- diamond-cubic Ge, B in an interstitial position (B_i), net charge +1 per defect, number density 1 x 10^20/cm^3, scattering by free charge carriers excluded: HSE06 (partly with r2SCAN force constants) + T-matrix and Boltzmann transport (remark: the same calculation in r2SCAN missed its lab check on dopants that give free carriers; from a small supercell, whose images affect the defect strongly) κ_lat at 300 K with boundary scattering (L = 20 nm) 6.41 W/m·K, κ_lat at 300 K with boundary scattering (L = 100 nm) 12.2 W/m·K, κ_lat at 300 K with boundary scattering (L = 1000 nm) 22.9 W/m·K
- Ir(CH2CHCH2)(CO)* → Ir(CH2CHCH2)* + CO* on Ir(211): harmonic transition-state theory on rev-vdW-DF2 (remark: this method missed its lab check on barriers) decadic logarithm of the forward rate coefficient in s⁻¹ at 200 °C 5.6, decadic logarithm of the forward rate coefficient in s⁻¹ at 300 °C 6.8, decadic logarithm of the forward rate coefficient in s⁻¹ at 400 °C 7.6, log10 k_b (s⁻¹ per site, unit coverages) at 300 °C 4.9
- Cl-terminated Si(100)-(2×1), one Cl per dimer atom, etch step (*Ge)2SiCl2 + Cl(g) → (*Ge)SiCl3 + *Ge• (Cl• breaking the Si-Ge back bond, from the Si side; once the site has reacted with 1 Cl2; Ge in place of two of the site's Si neighbours), surface unit cell of 1.18 nm²: HSE06-D3(BJ)//r2SCAN+rVV10 with a ωB97M-V cluster correction (remark: r2SCAN+rVV10 missed its lab check on barriers; includes the strain of a crowded layer; semilocal DFT tends to lower or remove radicals' barriers; the path was followed in a higher electronic state; the saddle may be that of another motion) ΔE‡ relative to the adsorbed state 0.05 eV, transition-state energy relative to the final state, E_TS − E_FS 2.57 eV
- gas-phase dissociative ionization e⁻ + Rh(thd)(CO)2 → Rh(CO)2 + thd⁺ (rearranged) + 2 e⁻, thd: 2,2,6,6-tetramethyl-3,5-heptanedionato: r2SCAN-D4//ωB97X-D3(BJ) (remark: not checked against measurements) thermodynamic threshold (T = 0 K) 10.40 eV
- CHCHCH* → C2H2* + CH* on Cu(111): rev-vdW-DF2 carbon–carbon distance in the transition structure (bond being broken) 2.13 Å, absolute value of the transition-state imaginary frequency, frozen slab 301 cm^-1, net Bader charge of the adsorbate at the transition state -0.91 e, zero-point vibrational energy correction to the forward reaction barrier -0.08 eV
- 180° wall between polar domains on the (10-10) plane of wurtzite Ga0.500Sc0.500N, IDB* zigzag inversion boundary, a single random decoration of 216 lattice sites: LDA on r2SCAN+rVV10 geometries (remark: not checked against measurements) domain wall energy per unit area 170 mJ/m², mean areal energy barrier for flat-wall motion over one step 162 mJ/m²
- dissociation step Mo(NH3)Cl3(ad) → MoCl3(ad) + NH3(ad) on β-Mo2N(001) with mixed Mo/N termination: harmonic transition-state theory on RPBE//rev-vdW-DF2 (remark: the barrier may be far too high, as the path may not begin at the reactant's lowest pose) decadic logarithm of the forward rate coefficient in s⁻¹ at 200 °C 3.2, decadic logarithm of the forward rate coefficient in s⁻¹ at 300 °C 4.9, decadic logarithm of the forward rate coefficient in s⁻¹ at 400 °C 6.0
- a-InGaO (In:Ga = 1:1), Ga atom (bonded to 4 O; 3.78 Å from the defect) at an O vacancy holding one H (charge -1; as H on metal; the missing O was bonded to 2 In and 1 Ga; nearest metals In at 1.8 Å, In at 2.1 Å, Ga at 2.1 Å, In at 3.7 Å and Ga at 3.7 Å): LAK on r2SCAN geometries (remark: such values missed their lab check; a learned potential made the glass; metals trap two of the electrons, and in HSE06 such forms are almost never as stable as charge +1) ⁷¹Ga C_Q 21.6 MHz
- amorphous InGaZnO4 of low density (5.53 g/cm³), O atom (bonded to 1 In, 1 Ga and 2 Zn; 2.95 Å from the defect) at interstitial H (charge -1; as a hydroxyl; nearest metals Zn at 2.5 Å, Ga at 2.6 Å, In at 2.7 Å, Zn at 2.8 Å and Ga at 3.0 Å): HSE06 on r2SCAN geometries (remark: such values missed their lab check; a learned potential made the glass; the structure isn't a minimum in HSE06; metals trap two of the electrons, and in HSE06 such forms are almost never as stable as charge +1; includes a lasting rearrangement of the glass) ¹⁷O QCC (C_Q) 2.26 MHz
- ZB GaAs, Ga monovacancy (VGa), charge -1, spin 1, about C3v symmetry, nucleus: As with 4 Ga at 2.45 to 2.47 Å, 4.12 Å from the atom with the most spin, mean of 3 alike: hybrid DFT (HSE06) (remark: probably depends on the cell's size; the isotropic part lacks core polarization; in a test radical the isotropic part was over 25% off the all-electron value) isotropic part of the ⁷⁵As hyperfine interaction 4.80 MHz, ⁷⁵As dipolar hyperfine coupling A_dip (A∥ = A_iso + 2A_dip) 5.96 MHz
- gas-phase formation of MoHCl4 and SiHCl3 from MoCl5 and SiH2Cl2 via ligand exchange: PW6B95-D3(BJ)//ωB97X-D3(BJ) (remark: not checked against measurements) ΔH of reaction at 298 K -32.8 kJ mol⁻¹
- Si in place of one Al atom 1.1 Å below the Al-terminated Al3Ti(110) surface: BEEF-vdW on rescaled rev-vdW-DF2 geometries (remark: the same calculation in rev-vdW-DF2 missed its lab check on pure metals) E_sub (Si replacing Al, solid Si and Al as references) -0.15 eV, energy of the impurity at this site relative to the same kind of site 4.0 Å deep (negative means more stable here) 0.12 eV
- HfO2 (P21/c), baddeleyite structure, axes a < b < c, β = 100°, in tension along [010], other stresses relaxed: DFT (r2SCAN) (remark: this method missed its lab check) ideal tensile strength (first maximum of the true stress) 28.3 GPa, normalised ideal strength σ_id/E 0.103
- bare W(110), surface W atom (bonded to H and 10 W, and to Cl of the adsorbate; level with the adsorbate-free surface's top heavy atom) beside reacted HCl (split into Cl (on W) and H (on W)), coverage 0.88 per nm²: RPBE ΔSCF on r2SCAN+rVV10 geometries (remark: its lab check passed, but had no case like this; other products may be lower) binding energy E_b of the tungsten 4f7/2 level with respect to the Fermi energy after calibration to one experimental line 31.32 eV, W 4f7/2 core-level shift with respect to the substrate line -0.07 eV
- O vacancy in the vicinity of the a-InGaZnO4/a-Al2O3 interface, 2.0 Å from interface 2 in a-Al2O3, coordinated by 2 Al: hybrid DFT (HSE06) (remark: one site in one model; one charge is only metastable; not converged with the cell's size; a lower structure may be missing; this method missed its lab check; includes rebonding) unrelaxed trap level (+1 → +2, initial-state geometry) above the valence band top of amorphous InGaZnO4 0.90 eV, reorganization energy in the final charge state, q = +1 → +2 3.93 eV, configuration coordinate displacement ΔQ for the +2/+1 transition 16.9 amu^½ Å
- gas-phase reaction CoCl3 → CoCl2 + Cl: a collision-limit estimate on PBE0-D3(BJ) (remark: not checked against measurements) common logarithm of an upper bound on the high-pressure-limit rate constant in s⁻¹ at 200 °C -5.0, common logarithm of an upper bound on the high-pressure-limit rate constant in s⁻¹ at 300 °C -1.4, common logarithm of an upper bound on the high-pressure-limit rate constant in s⁻¹ at 400 °C 1.2
- aqueous conversion of [Ni(C2H4N4)(OH)(H2O)4]⁺ (octahedral, triplet, ligand bound by 1 ring N, protonated at ring N) to [Ni(C2H3N4)(H2O)5]⁺ (octahedral, triplet, ligand bound by 1 ring N), balanced by liquid water; ligand, in any protonation state: 3-amino-1,2,4-triazole: r2SCAN-D4/SMD//B3LYP-D4 with no outer waters (remark: not checked against measurements) standard Gibbs free energy change at 25 °C 2.1 kJ mol⁻¹
- the gas-phase dissociative ionization e⁻ + Hdmpd → CH3CCHC(CH2)CH3 + CH3⁺ + 2 e⁻, parent molecule: 2,4-dimethyl-1,3-pentadiene: B2GP-PLYP-D3(BJ)//ωB97X-D3(BJ) (remark: this method's mean absolute error is over its lab check's limit) thermodynamic threshold (T = 0 K) 13.79 eV
- Pb-substituted anatase TiO2 with 1 Pb on the Ti sublattice and 1 vacancy on the O sublattice per 8 f.u., lowest-energy config. found, stress = 0, SG Cm: DD-PBE0 on r2SCAN+rVV10 geometries (remark: not checked against measurements; the anatase cell is partly reconstructed) theoretical energy gap 3.46 eV
- amorphous Al2O3 surface bearing 7.2 OH groups per nm², inhibitor layer of pentanenitrile (bound by BuCN + H* → C5H10N*), 1.11 nm² surface unit cell: r2SCAN+rVV10 (remark: this method missed its lab check on layers' densities and losses; one patch of a glass that a learned potential made; sensitive to the site; the slab has a lower form; this layer may not form) saturated surface coverage, with filling stopped when sites run out or the energy gain per further molecule is more than 0.5 eV below that of the first 4.5 molecules per nm²
- a-Zr2Al2O7, reaction Zr-O + H2O → Zr-OH + H-O of one molecule with one Zr-O bond, attack on the Zr of an ZrO7 unit at one 2.23 Å bond chosen for a low saddle point, leaving O shared by 3 Zr at 87° and 146° to that bond: rev-vdW-DF2 on r2SCAN+rVV10 geometries (remark: the same calculation in r2SCAN+rVV10 missed its lab check on reaction energies; a learned potential made the glass; other bonds change too; the search is unsure in glasses with a metal; the molecule falls apart with no barrier) E(product) − E(empty glass) − E(free molecule) -0.80 eV
- Mg-Sn co-doped wurtzite GaN with 4.17% Mg and 4.17% Sn on the cation sites, 0 GPa, Ga44Mg2Sn2N48 quasirandom supercell, single configuration: hybrid DFT (HSE06) (remark: not checked against measurements) thickness coupling coefficient kt² 2.0 %
- the reaction MoH* → Mo* + H* on Si-terminated Mo5Si3(110): rev-vdW-DF2 (remark: this method puts whole depositions too far uphill) reaction energy E_rxn, non-interacting separate adsorbates 0.06 eV
- isolated neutral Sb–Pb diatomic system, energy: CM frame, scattering: classical, potential: repulsive part, state: lowest found: scalar-relativistic MP2 (remark: not checked against measurements) transport cross-section σ_tr at E = 100 eV 5.96 Å², transport cross-section σ_tr at E = 300 eV 3.97 Å²
- isolated neutral C–Ag diatomic system, lowest state found, E_int/V_nn, with V_nn the nuclear repulsion energy: scalar-relativistic r2SCAN (remark: not checked against measurements) screening function χ at an internuclear separation of 1.6 Å -0.000177, screening function χ at an internuclear separation of 1.8 Å -0.000772
- gaseous CrO2H(OiPr), name: hydrido(isopropoxo)dioxochromium: binary-encounter-Bethe (BEB) theory on Hartree-Fock orbitals with an ωB97M-V threshold (remark: not checked against measurements; its ionization threshold is unsure; Hartree-Fock's electronic state may differ from DFT's) ionization rate constant K_iz for Maxwellian electrons at T_e = 2 eV 1.3e-16 m³/s, ionization rate constant K_iz for Maxwellian electrons at T_e = 3 eV 1.4e-15 m³/s, ionization rate constant K_iz for Maxwellian electrons at T_e = 5 eV 1.2e-14 m³/s, ionization rate constant K_iz for Maxwellian electrons at T_e = 10 eV 7.8e-14 m³/s
- Ru(acac)2(CO)2 adsorbed on Ru(0001) precovered with 13.2 Al per nm², 1.59 nm² cell, acac: acetylacetonate: optB88-vdW//rev-vdW-DF2 (remark: the same calculation in rev-vdW-DF2 missed its lab check on clean surfaces; the surface itself rearranges; the search may have missed a lower arrangement of the layer) adsorption energy, with more negative values meaning stronger binding -2.73 eV, shift in adsorption energy vs. the clean surface (positive if weaker) 0.03 eV
- the gas-phase reaction TaO(OMe)3 → TaO(OMe)2 + OMe: PBE0-D3(BJ) (remark: not checked against measurements) BDE at 298 K 458.0 kJ mol⁻¹, reaction entropy at 298 K and 1 bar 185 J/(mol K)
- gas-phase abstraction from TaF5 by SiH3 to form TaF4 and SiH3F: PBE0-D3(BJ)//ωB97X-D3(BJ) (remark: the same calculation in ωB97M-V missed its lab check on activation energies; strong spin-orbit coupling is left out) ΔH‡(298 K) relative to separated reactants on the doublet surface 3.3 kJ mol⁻¹
- polar orthorhombic (Pca21) ZrO2 with In on 6.25% of the cation sites and Ta on 6.25% of the cation sites, no applied stress, random alloy modelled by one Zr28In2Ta2O64 SQS, single-domain, axis convention: 1 the longest axis, 3 parallel to P on the fluorite-referenced branch: DFT (r2SCAN) (remark: not checked against measurements) piezo coefficient d33 -2.0 pm/V, piezo coefficient d31 -5.7 pm/V, piezo coefficient d32 -2.4 pm/V, piezo coefficient d15 -4.3 pm/V, piezo coefficient d24 8.5 pm/V, thin-film piezoelectric coefficient d33,f along c, substrate-clamped -4.18 pm/V
- vacancy-compensated Y-doped Pca2₁ HfO2, Y on 12.5% of cation sites and vacancies on 3.12% of O sites, stress-free boundary conditions, one quasirandom Hf28Y4O62 simulation cell, whole-cell polarization switching that swaps polar and spacer layers: DFT-PBEsol (remark: not checked against measurements) switching barrier E_b 46.2 meV per formula unit, ΔE(reversed − initial), same dopant site occupancy 40.5 meV per formula unit, P_s = ΔP/2 along the c axis 42.3 μC/cm²
- gas-phase dissociative attachment (e + SiH(NCO) → NCO⁻ + SiH): CCSD(T)//ωB97X-D3(BJ) (remark: not checked against measurements) thermodynamic threshold (T = 0 K) 1.12 eV